Calculated properties

At the CCSD(T)//ωB97X-D3(BJ) level, the dissociative attachment process e + SnH(CF<sub>3</sub>) → H⁻ + Sn(CF<sub>3</sub>) in the gas phase (remark: not checked against measurements) shows a thermochemical threshold E<sub>th</sub>(0 K) of 1.87 eV.
According to a collision-limit estimate on ωB97M(2)//PBE0-D3(BJ), the gas-phase reaction ZnMe(nPr) → ZnMe + nPr (remark: not checked against measurements) has a log10 of the upper-bound first-order rate constant (s⁻¹) in the high-pressure limit at 200 °C of -13.9, a log10 of the upper-bound first-order rate constant (s⁻¹) in the high-pressure limit at 300 °C of -8.2 and a log10 of the upper-bound first-order rate constant (s⁻¹) in the high-pressure limit at 400 °C of -4.2.
According to transition-state theory on rev-vdW-DF2//r²SCAN+rVV10, the reaction H* + H* → H2(g) (recombinative desorption) at two neighbouring rebonded atoms at a step's foot (Si-H and Si-H) on 2×1-reconstructed Si(001) with rebonded SB steps, otherwise Cl-terminated (4.73 nm² cell) (remark: r2SCAN+rVV10 missed its lab check on barriers) has a log10(k/s⁻¹) at 400 °C of -1.3, a log10(k/s⁻¹) at 600 °C of 2.3, a log10(k/s⁻¹) at 800 °C of 4.5 and a log10(k/s⁻¹) at 1000 °C of 6.1.
According to ωB97M-V/SMD//B3LYP-D4, aqueous-phase Si–N bond breaking by H<sub>3</sub>PO<sub>4</sub> in silicon nitride modeled by the Si(OH)<sub>3</sub>-N(SiH<sub>3</sub>)<sub>2</sub> cluster (3 further explicit waters, etchant at 1 mol/L, associative path) (remark: this method missed its lab check) has a reactant complex (RC) electronic energy relative to infinitely separated reactants of -43.9 kJ/mol, an electronic energy of the first transition state (Si-O bond formation) relative to the separated reactants of -13.5 kJ/mol, a ΔE<sub>elec</sub> of the intermediate (adduct) vs. separated reactants of -47.1 kJ/mol, an electronic energy change from the isolated reactants to transition state 2 (Si-N bond dissociation) of -44.6 kJ/mol and an electronic energy of the post-reaction complex with respect to the separated reactants of -72.9 kJ/mol.
According to ωB97M-V//ωB97X-D3(BJ), the gas-phase dissociative ionization e⁻ + ZnMe(NMe2) → ZnMe + NMe2⁺ + 2 e⁻ (remark: not checked against measurements; unsure, as CCSD(T) disagrees; a ground state's spin is unsure; the ion is taken intact, though it has a lower isomer) has a thermochemical threshold E<sub>th</sub>(0 K) of 11.77 eV.
At the RPBE level, O(ads) on bare Pd(111), atomic adsorption (coverage 0.95 per nm²) (remark: the same calculation in r2SCAN+rVV10 missed its lab check) shows an adsorption energy (negative if bound) of -3.95 eV and an adsorption energy using one-half the total energy of free O<sub>2</sub> as the zero of -1.05 eV.
According to a mean-field microkinetic model on RPBE//rev-vdW-DF2 (worse than guessing on published processes), thermal ALD of Ru on Ru(0001) from alternating pulses of ruthenocene (RuCp2) and N<sub>2</sub>O (doses: 10 Pa for 2 s then 100 Pa for 10 s, with 5 s purges) (remark: this model missed its lab check; the model has no sink for the precursor's carbon, so any that stays limits growth; no growth of Ru; that may be false, as this functional puts deposition too far uphill) has a net Ru loading per cycle at T = 100 °C of 0.00 atoms/nm², a net Ru loading per cycle at T = 200 °C of 0.00 atoms/nm², a net Ru loading per cycle at T = 300 °C of 0.00 atoms/nm² and a net Ru loading per cycle at T = 400 °C of 0.00 atoms/nm².
According to DFT (r2SCAN), interstitial F in non-crystalline In<sub>2</sub>O<sub>3</sub> (charge -1, as a fluoride ion, with F bonded to In at 2.29 Å, In at 2.31 Å, In at 2.35 Å) (remark: a learned potential made the glass) has a highest harmonic vibrational frequency of the defect atoms (host fixed) of 290 cm-1 and a Bader charge of that F of -0.81 e.
At the hybrid DFT (HSE06) level, a defect pair of F on the O site and N on the O site in β-Ga<sub>2</sub>O<sub>3</sub> (charge +1, spin 1/2, on the O site with 3 Ga at a mean 1.91 Å and the O site with 3 Ga at a mean 1.87 Å, about C1 symmetry, nucleus: N with 3 Ga at 1.89 to 1.93 Å, part of the defect and with the most spin) shows a l = 1 component of the spin population in the atom's PAW sphere of 0.577 electrons.
According to ωB97M-V//ωB97X-D3(BJ), F atom elimination from NbFCl upon gas-phase electron capture to leave the NbCl⁻ anion (remark: not checked against measurements; a ground state's spin is unsure) has a thermochemical threshold E<sub>th</sub>(0 K) of 5.42 eV.
At the ωB97X-D3(BJ) level, the TS of the oxidative addition RhCl(CO)(g) + NH<sub>3</sub>(g) → RhH(NH<sub>2</sub>)Cl(CO)(g) (singlet path) shows a bond-breaking N···H distance of 1.57 Å, an order of the breaking nitrogen-hydrogen bond from Mayer analysis of 0.32, a d(Rh–N) of the forming bond of 2.01 Å, a Mayer bond order (MBO) of the Rh–N bond being formed of 0.72, a d(Rh–H) of the forming bond of 1.55 Å and a Mayer bond order (MBO) of the Rh–H bond being formed of 0.63.
According to rev-vdW-DF2, the bond scission of adsorbed CHNH<sub>2</sub> that gives CHNH* and H* on nickel (111) (remark: this method missed its lab check) has a forward activation barrier from the adsorbed reactant of 0.90 eV.